DFT results

cubic perovskite BaPuO3 by PBEsol+SOC -> total magnetic moment per atom 0.7 μB per atom
Hf2Zr2Se7Te (Pm), -1.5% uniaxial strain along [100] by B3PW91 -> computed min. direct gap 0.921 eV
C18H10Cl2Sb2O4 (P21/c) by HISS+SOC -> computed band gap E_g 0.0 eV
tetragonal MnFe2Pt2Ni5 (P4mm, tetragonal) by r²SCAN+rVV10 (remark: doubtful: it includes the strain energy of another functional's geometry) -> formation energy -0.1 eV atom⁻¹
tetragonal Pu2Rh2In (P4/mbm, tetragonal) by PET-OMat-S (machine-learned potential) -> formation energy -0.6 eV atom⁻¹
orthorhombic Au6AgAl2 (Fmmm, orthorhombic) by PET-OMat-S (machine-learned potential) -> formation energy -0.2 eV atom⁻¹
SrPtGe3 (I4mm), -4.5% biaxial strain in the (001) plane, other dimensions held by PET-OMat-S (machine-learned potential) -> strain energy 51.75 meV atom⁻¹, average in-plane normal stress (+ tensile, − compressive) -9.641 GPa
MoMnGe (P-62m) by DFT-LDA -> computed band gap E_g 0.0 eV
C4H10N4Se2 (P-1), at 4 GPa by DFT-LDA -> computed band gap E_g 2.7 eV
Ba2Zn7Al (P-4m2) by vdW-DF3-opt2 (remark: doubtful: it includes the strain energy of another functional's geometry) -> formation energy -0.2 eV atom⁻¹
GeO2 (Fm-3m) by r2SCAN meta-GGA -> formation energy -1.0 eV atom⁻¹; vs expt.: GeO2 (phase not stated): formation enthalpy -535 kJ/mol, or -1.85 eV/atom
tetragonal Ta2Ni3 (P4/nmm, tetragonal), ε_biax = +1% in the (001) plane by r2SCAN meta-GGA -> length of lattice vector a 3.177 Å, unit-cell parameter c 13.51 Å, density 13.11 g/cm^3, mean nearest-neighbor separation 2.586 Å, min. Ni–1NN distance 2.582 Å, distance from nickel to the furthest atom in its first coordination sphere 2.609 Å
monoclinic In2Ga4Te5Se (Cm, monoclinic), ε_biax = +1.5% in the (010) plane by HSE06+D3 -> length of lattice vector a 18.13 Å, unit-cell parameter b 4.091 Å, unit-cell parameter c 10.83 Å, density 5.224 g/cm^3, mean nearest-neighbor separation 2.615 Å, min. Se–1NN distance 2.453 Å
tetragonal TiNbAs (P4/nmm, tetragonal) by SCAN+rVV10 -> V/N 16 Å³ per atom
Sc4RhCo2Zn (R-3m) by PET-OMat-S (machine-learned potential) -> V/N 17 Å³ per atom
orthorhombic Mg3MnO4 (Cmmm, orthorhombic), using the Mg3CuO4 cell parameters by AM05 -> largest local spin magnetic moment μ_spin 4.371 Bohr magnetons